## Mn4TiN5 [I4/m], neutral N vacancy, N-rich
r2SCAN results
formation energy: 0.96 eV

## Sc$_3$Hf$_2$N$_5$ [R$\bar{3}$m, rhombohedral], neutral $\mathrm{V_{N}}$ center, N-rich
r2SCAN results
formation energy: 4.39 eV

## Li$_{13}$W$_{15}$N$_{28}$ [R3, rhombohedral], neutral $\mathrm{V_{N}}$ center, N-rich
r2SCAN results
formation energy: 0.43 eV

## Ti$_2$GeSi$_3$ [Pmmn, orthorhombic], neutral $\mathrm{V_{Ti}}$ center, Ti-rich
r2SCAN results
formation energy: 2.68 eV

## K2AgBi [Cmcm], neutral Ag vacancy, Ag-rich
r2SCAN+rVV10 results
formation energy: 0.88 eV

## ScAl [Pm-3m], neutral Sc vacancy, Sc-rich
PBEsol results
formation energy: 0.74 eV

## Sr$_2$MgCdAs$_2$Te [R3m, rhombohedral], neutral $\mathrm{V_{Te}}$ center, Te-rich
r2SCAN+rVV10 results
formation energy: 4.43 eV

## Chevrel-phase MgMo$_3$Se$_4$ [P$\bar{1}$, triclinic], neutral $\mathrm{V_{Se}}$ center, Se-rich
r2SCANh results
formation energy: 3.42 eV

## CuIn$_2$VSe$_4$ [C2, monoclinic], neutral $\mathrm{v_{Cu}}$ center, Cu-rich
r2SCAN+rVV10 results
formation energy: 0.75 eV

## KCuSe$_2$ [P4/mbm, tetragonal], neutral $\mathrm{V_{Cu}}$ center, Cu-rich
r2SCAN results
formation energy: 0.89 eV

## MgHgTe2 [P3m1], neutral Hg vacancy, Hg-rich
r2SCAN+rVV10 results
formation energy: 1.81 eV

## CuSc3O6 [Ia-3], neutral O vacancy, O-rich
r2SCAN results
formation energy: 1.77 eV